When Si dangling-bond defect of the Si_2O≡Si type near the interface of HfSiO₄ on Si(001) (0.7 Å into the Si from interface 1, the upper (001) face of Si against HfSiO4, total charge 0, reaction: Si-H + HCl → Si-Cl + H2) is calculated with r²SCAN+rVV10 (remark: one path at one site in one model; not checked against measurements), the energy of the initial state relative to the neutral passivated site alone and HCl in the gas is 0.66 eV, the energy of the transition state relative to the neutral passivated site alone and HCl in the gas is 1.37 eV and the reaction energy from separated reactants to separated products is -0.71 eV.